4H-SiC [P63mc], Sn migration by the vacancy mechanism, path: the lowest for long-range travel within one plane, on Si's site, paired with a vacancy of Si, charge -2 | HSE (remark: a rival form or path lies close; not checked against measurements) | pressure derivative of the migration barrier, dE_m/dP: -1.3 Å^3
monoclinic Ga₂O₃, migration of the calcium interstitial, path: the lowest for long-range travel along one line, charge +2 | GGA-PBEsol (remark: a rival form or path lies close; not checked against measurements) | pressure derivative of the migration barrier, dE_m/dP: 4.6 Å^3 | biaxial strain sensitivity of the activation energy for migration, (001) plane, tension positive: -182 meV/% | slope of the hopping barrier versus tensile strain for uniaxial loading along [100]: -105 meV/%
fcc Rh, vacancy-mediated ruthenium diffusion on the rhodium sublattice, path: the lowest for long-range travel | GGA-PBEsol (remark: a rival form or path lies close; this method missed its lab check) | pressure derivative of the migration barrier, dE_m/dP: 2.8 Å^3 | strain derivative of the migration barrier for biaxial strain in the (111) plane (tensile positive), minimum over orientations: -90 meV/% | dE_m/dε for in-plane biaxial strain, (111) plane (ε > 0 in tension, max. over orientations): -65 meV/% | lower limit over orientations of the slope of hopping barrier versus tensile strain, uniaxial loading along [100]: -125 meV/% | maximum strain derivative of the migration barrier over orientations, uniaxial stress along [100] (tensile strain positive): 32 meV/%
diamond cubic Si, migration of the lanthanum interstitial, path: the lowest for long-range travel, charge +3 | GGA-PBEsol (remark: a change of spin could lower the barrier; the same calculation in r2SCAN missed its lab check) | pressure derivative of the migration barrier, dE_m/dP: -0.7 Å^3 | strain derivative of the migration barrier for biaxial strain in the (001) plane (tensile positive), minimum over orientations: -46 meV/% | dE_m/dε for in-plane biaxial strain, (001) plane (ε > 0 in tension, max. over orientations): 31 meV/% | lower limit over orientations of the slope of hopping barrier versus tensile strain, uniaxial loading along [110]: -83 meV/% | maximum strain derivative of the migration barrier over orientations, uniaxial stress along [110] (tensile strain positive): 49 meV/%
bixbyite In₂O₃ [Ia-3], migration of the potassium interstitial, path: the lowest for long-range travel, charge +1 | HSE (remark: a rival form or path lies close; not checked against measurements) | pressure derivative of the migration barrier, dE_m/dP: 3.4 Å^3 | strain derivative of the migration barrier for biaxial strain in the (001) plane (tensile positive), minimum over orientations: -135 meV/% | dE_m/dε for in-plane biaxial strain, (001) plane (ε > 0 in tension, max. over orientations): 23 meV/% | lower limit over orientations of the slope of hopping barrier versus tensile strain, uniaxial loading along [110]: -46 meV/% | maximum strain derivative of the migration barrier over orientations, uniaxial stress along [110] (tensile strain positive): 35 meV/%
β-Si₃N₄, vacancy-mediated phosphorus diffusion on the nitrogen sublattice, path: the lowest for long-range travel along one line, charge +1 | r²SCAN (remark: a rival form or path lies close; not checked against measurements) | pressure derivative of the migration barrier, dE_m/dP: 2.0 Å^3 | biaxial strain sensitivity of the activation energy for migration, (001) plane, tension positive: -47 meV/% | lower limit over orientations of the slope of hopping barrier versus tensile strain, uniaxial loading along [100]: -151 meV/% | maximum strain derivative of the migration barrier over orientations, uniaxial stress along [100] (tensile strain positive): 73 meV/%
HfO₂ [Pca2₁], migration of the hydrogen interstitial, path: the lowest for long-range travel along one line, charge +1 | HSE (remark: a rival form or path lies close; not checked against measurements) | pressure derivative of the migration barrier, dE_m/dP: 0.4 Å^3 | biaxial strain sensitivity of the activation energy for migration, (001) plane, tension positive: -44 meV/% | slope of the hopping barrier versus tensile strain for uniaxial loading along [100]: -14 meV/%
B31 NiSi, vacancy-mediated germanium diffusion on the nickel sublattice, path: the lowest for long-range travel along one line | r²SCAN (remark: a rival form or path lies close; not checked against measurements) | pressure derivative of the migration barrier, dE_m/dP: 7.4 Å^3 | biaxial strain sensitivity of the activation energy for migration, (001) plane, tension positive: -71 meV/% | slope of the hopping barrier versus tensile strain for uniaxial loading along [100]: -31 meV/%
Ag [Fm-3m], Si migration by the vacancy mechanism, path: the lowest for long-range travel, on Ag's site, paired with a vacancy of Ag | GGA-PBEsol (remark: a rival form or path lies close; this method missed its lab check) | pressure derivative of the migration barrier, dE_m/dP: 2.8 Å^3 | strain derivative of the migration barrier for biaxial strain in the (111) plane (tensile positive), minimum over orientations: -33 meV/% | dE_m/dε for in-plane biaxial strain, (111) plane (ε > 0 in tension, max. over orientations): -13 meV/% | lower limit over orientations of the slope of hopping barrier versus tensile strain, uniaxial loading along [100]: -31 meV/% | maximum strain derivative of the migration barrier over orientations, uniaxial stress along [100] (tensile strain positive): 11 meV/%
hexagonal GaN, vacancy-mediated hafnium diffusion on the gallium sublattice, path: the lowest for long-range travel within one plane, charge -2 | HSE (remark: a rival form or path lies close; not checked against measurements) | pressure derivative of the migration barrier, dE_m/dP: 0.9 Å^3 | biaxial strain sensitivity of the activation energy for migration, (001) plane, tension positive: 99 meV/% | lower limit over orientations of the slope of hopping barrier versus tensile strain, uniaxial loading along [100]: -26 meV/% | maximum strain derivative of the migration barrier over orientations, uniaxial stress along [100] (tensile strain positive): 153 meV/%
α-Al₂O₃ [R-3c], migration of the lithium interstitial, path: the lowest for long-range travel within one plane, charge +1 | r²SCAN (remark: a rival form or path lies close; not checked against measurements) | pressure derivative of the migration barrier, dE_m/dP: 6.2 Å^3 | biaxial strain sensitivity of the activation energy for migration, (001) plane, tension positive: -132 meV/% | lower limit over orientations of the slope of hopping barrier versus tensile strain, uniaxial loading along [100]: -81 meV/% | maximum strain derivative of the migration barrier over orientations, uniaxial stress along [100] (tensile strain positive): -18 meV/%
C [Fd-3m], Al migration by the interstitial mechanism, path: the lowest for long-range travel, charge +3 | r²SCAN (remark: this method missed its lab check) | pressure derivative of the migration barrier, dE_m/dP: 1.6 Å^3 | biaxial strain sensitivity of the activation energy for migration, (001) plane, tension positive: -79 meV/% | lower limit over orientations of the slope of hopping barrier versus tensile strain, uniaxial loading along [110]: -159 meV/% | maximum strain derivative of the migration barrier over orientations, uniaxial stress along [110] (tensile strain positive): 81 meV/%
bcc Ta, vacancy-mediated ruthenium diffusion on the tantalum sublattice, path: the lowest for long-range travel | r²SCAN (remark: the same calculation in PBEsol missed its lab check) | pressure derivative of the migration barrier, dE_m/dP: 1.7 Å^3 | strain derivative of the migration barrier for biaxial strain in the (110) plane (tensile positive), minimum over orientations: -33 meV/% | dE_m/dε for in-plane biaxial strain, (110) plane (ε > 0 in tension, max. over orientations): -7 meV/% | slope of the hopping barrier versus tensile strain for uniaxial loading along [100]: -5 meV/%
m-ZrO₂, migration of the beryllium interstitial, path: the lowest for long-range travel along one line, charge +2 | r²SCAN (remark: energies and stresses disagree on it; not checked against measurements) | pressure derivative of the migration barrier, dE_m/dP: 4.1 Å^3
zinc-blende InP [F-43m], Sn migration by the vacancy mechanism, path: the lowest for long-range travel, on In's site, paired with a vacancy of In, charge -2 | r²SCAN (remark: this method missed its lab check) | pressure derivative of the migration barrier, dE_m/dP: 2.2 Å^3 | strain derivative of the migration barrier for biaxial strain in the (001) plane (tensile positive), minimum over orientations: -55 meV/% | dE_m/dε for in-plane biaxial strain, (001) plane (ε > 0 in tension, max. over orientations): 85 meV/% | lower limit over orientations of the slope of hopping barrier versus tensile strain, uniaxial loading along [110]: -33 meV/% | maximum strain derivative of the migration barrier over orientations, uniaxial stress along [110] (tensile strain positive): 54 meV/%
rutile GeO2 [P42/mnm], F migration by the interstitial mechanism, path: the lowest for long-range travel along one line, charge +1 | r²SCAN (remark: a rival form or path lies close; not checked against measurements) | pressure derivative of the migration barrier, dE_m/dP: -1.7 Å^3 | biaxial strain sensitivity of the activation energy for migration, (001) plane, tension positive: 30 meV/% | lower limit over orientations of the slope of hopping barrier versus tensile strain, uniaxial loading along [100]: -5 meV/% | maximum strain derivative of the migration barrier over orientations, uniaxial stress along [100] (tensile strain positive): 21 meV/%